Computed values

With r²SCAN, we obtain for B27-TiB an electron-phonon coupling constant λ of 0.295 and a mean free path of electrons at 300 K of 7.202 nm.

With optB88-vdW, we obtain for TaRh2 (space group Cmcm) (-3.6% (010) biaxial strain) a mean atomic volume of 14.9 Å³ per atom.